Formula, Case, Functional, Intrinsic atomic orbital charge on Cu [e], Mean intrinsic atomic orbital charge per imidazole ligand [e], Mean intrinsic atomic orbital charge per water ligand [e], Intrinsic atomic orbital charge on the most positive H [e], Spin population on Cu
Cu(C3H4N2)3(H2O)2²⁺ (aq), "square pyramidal, doublet, ligand bound by 3 ring N, protonated at ring N ×3; ligand, in any protonation state: imidazole", ωB97M-V/SMD//B3LYP-D4 with no outer waters, 1.36, 0.17, 0.07, 0.435, 0.71